Crystal  Space group  Case  Theory  Remark  Result
thorium rhodium arsenide ThRhAs  F-43m  -  PBEsol  doubtful  hole eff. mass (directional harmonic avg.) 0.218 mₑ
PbHgSe2  Pmc21  -  LDA  -  hole eff. mass (directional harmonic avg.) 0.561 mₑ
SbB3N4  Cm  -  HSE06  doubtful  hole eff. mass (directional harmonic avg.) 0.801 mₑ
Li2BeSiTe4  P1  -  PBEsol  -  hole eff. mass (directional harmonic avg.) 0.601 mₑ; E − E(I-4 ordering) 117.2 meV atom⁻¹
GaAl4BP6  Cm  +3% uniaxial strain along [010]  PBEsol  -  hole eff. mass (directional harmonic avg.) 0.398 mₑ; strain energy 6.686 meV atom⁻¹; σ (uniaxial, tension positive) 3.763 GPa
ordered LiTaSe0.5Te1.5  P3m1  at 4 GPa  PBEsol  -  hole eff. mass (directional harmonic avg.) 0.780 mₑ
Y3ScO6  R3  -0.8% uniaxial strain along [0001]  AK13  doubtful  hole eff. mass (directional harmonic avg.) 2.873 mₑ
SrYCuS2Se  Cmcm  -  r2SCAN  -  hole eff. mass (directional harmonic avg.) 0.644 mₑ
Pb2ScBiO6  R-3  -0.75% uniaxial strain along [0001]  r2SCAN  doubtful  hole eff. mass (directional harmonic avg.) 1.445 mₑ
B3 BeS  -  -  PBEsol+D3(BJ)  -  hole eff. mass (directional harmonic avg.) 0.446 mₑ
Cd3SnTe3S  Cm  on the lattice of Pb3SnTe3S  PBEsol  -  hole eff. mass (directional harmonic avg.) 0.340 mₑ
BaSbO3  C2/m  -  HSE06  doubtful  hole eff. mass (directional harmonic avg.) 0.592 mₑ
ordered SrCd0.5Zn0.5OS  P3m1  -  r2SCAN+rVV10  -  hole eff. mass (directional harmonic avg.) 0.620 mₑ; arithmetic mean of the Voigt and Reuss shear moduli 29.99 GPa; polycrystalline Young's modulus (Hill) 78.71 GPa; second-order elastic constant C11 115.1 GPa; second-order elastic constant C12 54.80 GPa
calcium hafnium sulfide Ca2HfS4  Pbam  on the lattice of Sr2HfS4  r2SCAN  -  hole eff. mass (directional harmonic avg.) 0.739 mₑ
HfZrSi2O8  Cm  -  r2SCAN  -  hole eff. mass (directional harmonic avg.) 3.147 mₑ
C5FeO5  C2/c  at 8 GPa  LDA  doubtful  hole eff. mass (directional harmonic avg.) 2.820 mₑ
MnGeO2  Cmc2_1  -2% biaxial strain in the (010) plane  rev-vdW-DF2  doubtful  hole eff. mass (directional harmonic avg.) 1.671 mₑ
Sn4S2SeTe  R3m  -  r2SCAN  doubtful: the gap is so narrow that the bands may be inverted  hole eff. mass (directional harmonic avg.) 0.232 mₑ
ordered Sr0.5Ca0.5SnO3  P4/mmm  -  mBJ  doubtful  hole eff. mass (directional harmonic avg.) 1.235 mₑ
Mg6Te5Se  C2/m  -  WC  doubtful  hole eff. mass (directional harmonic avg.) 0.297 mₑ
CrBrI2  Cmcm  -  optPBE-vdW  not the ground state  hole eff. mass (directional harmonic avg.) 3.834 mₑ; max. atomic spin moment m_s 2.986 μB; ΔE relative to Ama2 -3.43 meV atom⁻¹
ordered ZrPtSn0.25Ge0.25Si0.5  Pm  -2.4% uniaxial strain along [001]  PBEsol  -  hole eff. mass (directional harmonic avg.) 0.443 mₑ; strain energy 6.622 meV atom⁻¹; σ (uniaxial, tension positive) -4.530 GPa
lithium vanadium oxide Li3VO4  P2/c  -3% uniaxial strain along [010]  LDA  -  hole eff. mass (directional harmonic avg.) 1.449 mₑ
GeH3F2NOS  P-1  at 0.5 GPa  r2SCAN+D3(BJ)  doubtful  hole eff. mass (directional harmonic avg.) 4.571 mₑ